DFT results

formula & space group & system & theory & result \\
\hline
In2Ga5As7 & R3m & - & PET-OMAD-S (machine-learned potential) & V/N 24.3 Å³ per atom \\
Mn2Fe2Ni & Fmm2 & - & MEAM (force field) & isotropic shear modulus μ (Hill approximation) 42.10 GPa; Young's modulus (Voigt–Reuss–Hill average) 116.0 GPa \\
Ge2SnSiO8 & P1 & -0.75% biaxial strain in the (001) plane & PBEsol & V/N 16.9 Å³ per atom \\
LuGaO3 & P63/mmc & - & HSE06 & computed energy band gap 4.44 eV \\